According to DFT (r2SCAN), a Ge–vacancy defect pair (Ge(Zr)–Va(O)) in monoclinic zirconia (charge -2, on the O site with 3 Zr at 2.05 to 2.16 Å, atom: Zr with 6 O at 2.05 to 2.30 Å, 2.2 Å from the defect) (remark: the vacancy's electrons may be shared out unevenly) has a Zr Bader charge q (ground state) of 2.39 e and a Δq_Bader(Zr) relative to the pristine bulk of -0.28 e. At the DFT (r2SCAN) level, C on O's site next to C on O's site in HfZrO4 in Pc (polar orthorhombic phase, Hf and Zr in alternate (001) planes, charge 0, on the O site with 2 Hf at 2.12 to 2.24 Å and 2 Zr at 2.15 to 2.26 Å and the O site with 2 Hf at 2.13 to 2.25 Å and 2 Zr at 2.13 to 2.26 Å, atom: Zr with 5 O at 2.05 to 2.28 Å and 2 C at 2.18 to 2.19 Å, 2.2 Å from the defect) shows a Zr Bader charge q (ground state) of 2.44 e and a Δq_Bader(Zr) relative to the pristine bulk of -0.23 e. At the r²SCAN on r²SCAN+rVV10 geometries level, a Zr atom (in C12H34N4Zr; bonded to 4 N, and to O of the surface) of reacted Zr(NEtMe)4 (turned into C12H34N4Zr (with H2 from the slab, on O)) on α-cristobalite SiO2(101) slab with single (Q3) silanols at a coverage of 4.9 nm⁻² (surface concentration Γ = 0.61 nm⁻²) (remark: other products may be lower) shows a ground-state q_Bader(Zr) of 2.45 e, a q_Bader(Zr) with the core hole (hole charge included) of 2.40 e and a Bader electron gain ΔN of the adsorbate in response to core ionization (overestimates the transferred charge) of 0.21.